DFT results

When a (11-20) slab of indium gallium zinc oxide InGaZnO4 (space group R3m) (d_slab = 6.7 Å) is calculated with PBE, the calculated energy band gap is 1.53 eV. Experimentally, bulk InGaZnO4 (phase not stated) has a band gap of 3.4 eV.

When a Cl-for-O substitution (Cl_O) in In2CO (space group P3m1) (substitution level 1/9) is calculated with PBE, the average DOS within approximately ±0.4 eV of the Fermi level is 0.169 states/eV per atom.

When Ga3PAs2 (010) (space group Imm2) (d_slab = 18.0 Å) is calculated with LDA, the ionization potential is 5.01 eV.

When CoAl7 intermetallic (space group P2/m) is calculated with MEAM (force field), the lowest Γ-point phonon frequency excluding acoustic modes (imaginary reported as negative) is 98.31 1/cm.

We ran PBEsol on β-SnTe and found that its a-axis lattice constant is 6.290 Å. In experiments on SnTe (Fm-3m), a = 6.327 Å (β, cubic).

When neutral antisite Sn on the Zr sublattice (Sn_Zr) in barium zirconium tin oxide Ba2ZrSnO6 (space group Fm-3m) (40-atom supercell, referenced to the pure elements) is calculated with AM05 (remark: doubtful: it includes the strain energy of another functional's geometry), the formation energy is 5.45 eV.

We ran PBEsol on the barium lead niobium oxide BaPbNb2O6 (space group P4/mmm) and found that its a-axis lattice constant is 4.057 Å, its lattice parameter c is 8.108 Å, its theoretical density is 7.794 g cm⁻³, its average nearest-neighbor distance ⟨dNN⟩ is 2.193 Å and its average distance from Pb to its 12 nearest neighbors is 2.862 Å.

When a sheet of SnPtSeS3 is calculated with HSE06 (remark: doubtful), the ionization potential is 6.58 eV.

When Al substituting for C (site 2 of 2) in GeC3O8 (space group C2) (1 in 6) is calculated with PBEsol, the calculated widest band gap in the vicinity of the Fermi level is 4.180 eV and the calculated energy gap between occupied and unoccupied states is 0.122 eV.

We ran MS2 on a (110) slab of aluminum arsenide AlAs (d_slab = 14.1 Å) (remark: doubtful: it includes the strain energy of another functional's geometry) and found that its surface energy σ is 0.90 J m⁻².

When MgCdZn2Sn2O8 (space group Pm) is calculated with HSEsol, the calculated energy band gap is 2.37 eV.

When Ag4LiZn3 (space group Im-3m) is calculated with PET-OMat-S (machine-learned potential), the bulk modulus K is 77 GPa.

We ran PBEsol on a Rb dopant on a K site in perovskite KMgH₃ (site fraction 1/8) (remark: doubtful) and found that its substitutional energy is 0.13 eV.

When the indium gallium aluminum arsenide In2GaAl2As5 (space group Cm) is calculated with MACE-MPA-0 (machine-learned potential), the cell volume per atom is 25.8 Å^3/atom.

When Zn2LaCP (space group P4mm) is calculated with PBE, the cell volume per atom is 18.6 Å^3/atom.

We ran HSE06@PBE on 4H-ZnS (11-20) (d_slab = 7.6 Å) and found that its calculated energy band gap is 3.86 eV. In experiments on bulk ZnS (4H, P63mc), the band gap is 3.85 eV.

When a neutral O vacancy defect (v_O) (3-fold site) in Zr3GeO8 (space group I-42m) (24-atom supercell, referenced to the pure elements) is calculated with SevenNet-0 (machine-learned potential), the formation energy is 6.02 eV.

We ran PBE on a Bi-for-Si substitution (Bi_Si) in ordered TaSi0.5Ge0.5 (space group Imm2) (substitution level 1/8) and found that its substitutional energy is 2.60 eV.

We ran PBE on ordered GaAs0.8Sb0.2 (010) (space group Cm) (d_slab = 6.2 Å) and found that its ionization potential is 4.93 eV.

When a neutral Zn vacancy defect (v_Zn) (site 2 of 5) in cadmium zinc sulfide CdZn5S6 (space group P3m1) (36-atom host supercell) is calculated with LDA (remark: doubtful), the total magnetic moment per cell is 0.247 μ_B and the largest on-site spin moment is 0.039 μ_B.

When ordered In0.5Al0.5Sb (11-20) (space group P3m1) (d_slab = 6.7 Å) is calculated with PBEsol, the average nearest-neighbor distance ⟨dNN⟩ is 2.702 Å, the z_max − z_min of the slab's atomic positions is 5.120 Å and the shortest interatomic distance d_min is 2.646 Å.

We ran PBEsol on a S-for-N substitution (S_N) in Ge3N4 (space group I-43d) (substitution level 1/16) and found that its a-axis lattice constant is 6.953 Å, its average distance from the dopant site to its 3 nearest neighbors is 2.253 Å and its volume change per atom is 5.166 %.

We ran WC on the (10-10) surface of WN (space group P63mc) (10.0 Å film) and found that its average DOS within approximately ±0.4 eV of the Fermi level is 0.601 states/eV per atom.

When CaTe2 (space group Pa-3) is calculated with PBE+D3(BJ), the calculated widest band gap in the vicinity of the Fermi level is 1.732 eV and the calculated energy gap between occupied and unoccupied states is 1.732 eV.